Within r2SCAN meta-GGA, Ca3Ni8Cu [R-3m] is found to have a field gradient Vzz (Cu) of -6.33 ×10²¹ V/m², a field gradient's asymmetry (Cu) of 0.00, a quadrupole coupling size (Cu) of 33.7 MHz and a highest NQR line (Cu) of 16.8 MHz.